DFT results

Task: estimate the r2SCAN result for La2NiGe2 [C2/m].
Answer: absorption of a small sphere in water (400 to 700 nm) 14 μm²/μm³ and absorption of a small sphere in water (700 to 1350 nm) 5.6 μm²/μm³

Q: What does r²SCAN+rVV10 give for LaPdBi2 [I4/mmm]?
A: The absorption of a small sphere in water (400 to 700 nm) is 18 μm²/μm³ and the absorption of a small sphere in water (700 to 1350 nm) is 6.4 μm²/μm³.

Task: estimate the r2SCAN result for CeAcVN4 [Cmcm].
Answer: absorption of a small sphere in water (400 to 700 nm) 12 μm²/μm³ and absorption of a small sphere in water (700 to 1350 nm) 3.4 μm²/μm³

Q: What does r2SCAN give for Mg5RhCu [Cmcm]?
A: The absorption of a small sphere in water (400 to 700 nm) is 19 μm²/μm³ and the absorption of a small sphere in water (700 to 1350 nm) is 4.0 μm²/μm³.